DFT results

With DFT-HSE06, we obtain for La3Si2CO9F3 [#38] (remark: doubtful: it includes the strain energy of another functional's geometry) an enthalpy of mixing ΔH_mix from the P-62m end members LaCO3F and LaSiO3F of 6.466 meV/atom.